SiO2-covered 4H-SiC(1-100), Si atom (bonded to 3 C at 1.89 to 1.95 Å and 1 Si at 2.51 Å; 1.5 Å from the defect's centre; 1.1 Å into the 4H-SiC from the interface) at an O vacancy (charge 0; 0.3 Å into the amorphous SiO2 from the interface) in a stack / HSE06 ΔSCF (remark: atoms' shifts narrowly missed their lab check; one small model of the interface; the frozen core made Si's shifts 12% too large in test molecules) / Si 2p core-level shift relative to the same atom in the defect-free structure -0.57 eV